alpha-gallium nitride, lithium substituting for gallium (Li_Ga), charge -2, atom: Ga with 4 N at 1.88 to 1.98 Å, 3.1 Å from the defect; r2SCAN; Bader charge of Ga (ground state): 1.61 e; change in the Bader charge of Ga (from the perfect crystal): 0.00 e
zinc-blende gallium arsenide (space group F-43m), ruthenium in an interstitial position (Ru_i), charge +2, atom: Ga with 4 As at 2.40 to 2.50 Å and 1 Ru at 2.61 Å, 2.6 Å from the defect; r2SCAN; Bader charge of Ga (ground state): 0.67 e; change in the Bader charge of Ga (from the perfect crystal): 0.00 e
clean amorphous InGaZnO4 surface, surface Ga atom (bonded to 4 O, and to N of the adsorbate; 1.8 Å below the adsorbate-free surface's top heavy atom) beside intact adsorbed Ti(NMe2)4, adsorbed at an areal density of 0.86/nm²; r2SCAN on r2SCAN+rVV10 geometries (remark: one small patch, and a learned potential made the glass; at best metastable, as a reacted form is lower); Bader charge of Ga (ground state): 1.84 e; Bader charge of Ga (with the core hole, counting its charge): 2.19 e
β-gallium oxide, complex formed by a gallium interstitial and aluminum substituting for gallium (Ga_i–Al_Ga), charge state +1, at the Ga site coordinated by 4 O at 1.84–1.87 Å; r2SCAN; Bader charge of Ga (one atom 1.3 Å from the defect's centre): 1.39 e; Bader charge of O (mean over 2 atoms 1.4 Å from the defect's centre): -1.45 e; Bader charge of O (mean over 2 atoms 2.6 Å from the defect's centre, the lower in value of 2 sorts there): -1.44 e; Bader charge of O (mean over 2 atoms 2.6 Å from the defect's centre, the higher in value of 2 sorts there): -1.29 e; Bader charge of Ga (mean over 2 atoms 3.2 Å from the defect's centre): 1.92 e; Bader charge of Ga (one atom 3.3 Å from the defect's centre, the lower in value of 2 sorts there): 1.29 e